Cs2K2Mg4SbP3 in I4mm, on the lattice of Cs2K2Mg4SbAs3 by r²SCANh → calculated band-gap energy 1.97 eV
MgHgTe2 in Pmn21, No. 31 by HISS → calculated band-gap energy 1.47 eV
MgTiIrGa in F-43m, +1% uniaxial strain along [111] by DD-r²SCANH → calculated band-gap energy 1.43 eV
Na3InI3Cl3 in P1, No. 1 by LDA → calculated band-gap energy 1.49 eV
BaCa2S3 in Immm, No. 71 by DD-RSH-CAM → calculated band-gap energy 3.37 eV
SnSi3 in Cmcm, No. 63, (001) plane strained biaxially by -3% by LAK → calculated band-gap energy 0.00 eV
SrCa2Te3 in P-3m1, No. 164 by optB86b-vdW → calculated band-gap energy 1.59 eV
Rb2ZrBr6 in Fm-3m by PBEsol → calculated band-gap energy 2.63 eV